{"compound": "Y2C3", "space_group": "I-43d", "system": "-2% uniaxial strain along [110]", "method": "r2SCAN", "remark": "doubtful: the cells may differ in a second way, such as a distortion that only some of them made, so their differences needn't come from the stated change", "minimum first-shell coordination distance d_min of Y [angstrom]": 2.458}
{"compound": "Y-Ni-Zn compound Y2NiZn", "space_group": "P21/m", "method": "r2SCAN", "minimum first-shell coordination distance d_min of Y [angstrom]": 2.756, "longest Y–neighbour distance in the first coordination sphere [angstrom]": 3.127}
{"compound": "ScYSe2O6F2", "space_group": "Pm", "method": "r2SCAN", "minimum first-shell coordination distance d_min of Y [angstrom]": 2.130, "longest Y–neighbour distance in the first coordination sphere [angstrom]": 2.355}
{"compound": "Mg-Y-Co compound Mg3Y2Co2", "space_group": "C2/m", "method": "r2SCAN", "minimum first-shell coordination distance d_min of Y [angstrom]": 2.893, "longest Y–neighbour distance in the first coordination sphere [angstrom]": 3.656}